Calculated properties

With r2SCANh, we obtain for CaTaNbO$_{6}$ in P3 a mean atomic volume of 13 Å³/atom.
With HSE06, we obtain for Cu$_{2}$BeSiS$_{4}$ in I$\bar{4}$ (temperature: 300) a κ$_{L}$ along c at room temperature (HSE06, phonon BTE) of 7.04 W/m·K.